DFT results

HfPtPd2Ge2 in P2/m by DFT-PBE -> density 12.18 g/cm³, mean distance to the nearest neighbour 2.661 Å, lattice constant a 6.178 Å, lattice constant b 4.064 Å, lattice constant c 8.462 Å, β of the conventional cell 110.1 °
ZrTiSn2S8 in C2/m by PET-OMAD-S (machine-learned potential) -> lowest optical phonon at the zone centre (negative if imaginary) 33.22 cm⁻¹
Heusler ZnCo2Ge by MACE-MPA-0 (machine-learned potential) -> volume 11.9 Å³ per atom
Ba3Ti2SnO9 in Cmmm, +3.38% shear strain between [010] and [100] by DFT-PBE (remark: doubtful) -> electron effective mass 1.50 electron masses
Pb3ZrTi2O9 in Pmm2, no. 25, +2% equibiaxial strain in (001), other strain components zero by DFT (r2SCAN) -> mean distance to the nearest neighbour 2.034 Å, shortest distance from Ti to its first shell of neighbours 1.749 Å, longest distance from Ti to its first shell of neighbours 2.065 Å
Ag2NiSn in Pmm2, no. 25, +4.5% equibiaxial strain in (001), other strain components zero by DFT-PBEsol -> density of states within about 0.2 eV of the Fermi level 0.541 states/eV per atom, energy relative to the unstrained cell 46.92 meV/atom, mean in-plane stress, positive in tension 9.174 GPa
ordered ZnIn0.5Al1.5O4 in R-3m, no. 166 by DFT-PBE -> calculated band gap 2.85 eV
GaInNSb in P3m1, no. 156, pressurized to 1.5 GPa by rVV10 -> lattice constant a 3.289 Å, lattice constant c 26.23 Å, density 6.492 g/cm³, mean distance to the nearest neighbour 2.437 Å, shortest distance from Sb to its first shell of neighbours 2.735 Å, longest distance from Sb to its first shell of neighbours 3.692 Å